Computed values

Compound	Space group	Functional	Result	experimental value
BaMnNiF7	C2	PBE+U	maximum site-projected spin moment 3.820 Bohr magnetons	-
fluorite-type silica	Fm-3m	PBE	heat of formation -1.54 eV/atom	SiO2 (α-tridymite): formation enthalpy = -909.06 kJ/mol, or -3.1406 eV/atom (298 K)
VSn2S3Se3	P3m1	PBE+D3(BJ)	atomic volume 21.9 Å³ per atom	-
PdAl	R-3m	PBEsol	Debye temperature ΘD from the average sound velocity 378.1 K	-